{"formula": "tetragonal LiTlTe", "sg": "P4/nmm, tetragonal", "xc": "r2SCAN+rVV10, Reuss's bound at 300 K", "K_R (300 K, r2SCAN+rVV10) [GPa]": 25.4}